DFT results

1. heavily silicon-doped GaAlAs₂ (P-4m2) with 6.25% arsenic-site substitution (1.4×10²¹ cm⁻³), non-SOC calculation, ordered alloy host at its undoped r2SCAN lattice constants, periodic neutral impurity array: HSE06 on r2SCAN geometries (remark: not checked against measurements) Γ-valley offset from the conduction band edge in the undoped material 0.049 eV, Δ(E_Γ − E_c) of the Γ conduction valley on doping 0.048 eV, energy of the conduction-band valley on the Γ→M line at 0.94 of its length relative to the CB minimum, undoped host 0.254 eV, change on doping in the energy of the conduction valley at 0.94 of the way from Γ to M relative to the band edge -0.044 eV